Compound & System & Functional & Minimum Zn-Ni distance from the solute [Å] & Minimum Zn-Al distance from the solute [Å] & Voronoi volume of the Zn solute [Å3] \\
\hline
Σ5 (310)[001] symmetric tilt coincidence-site-lattice boundary in CsCl-type NiAl with Zn occupying the Al site & most favorable segregation site, 1 solute per 0.78 nm² & DFT-r2SCAN & 2.45 & 2.48 & 13.0 \\